Computed values

At the ωB97M-V//ωB97X-D3(BJ) level, gaseous Mo(SiCl3)F4 shows a ground-state spin multiplicity (2S+1) of 2. According to ωB97M-V//ωB97X-D3(BJ), gaseous Mo(CH3O)3Cl has a ground-state spin multiplicity (2S+1) of 3. At the ωB97M-V//ωB97X-D3(BJ) level, gaseous MoCl4(thf)2⁺ (cation of: tetrachlorobis(tetrahydrofuran)molybdenum) shows a multiplicity of the electronic ground state of 2.